Computed values

According to hybrid DFT (HSE06), a freestanding sheet of tin platinum selenide SnPtSe₄ (space group C2/m, No. 12) (layer count 2) has an IP of 5.96 eV.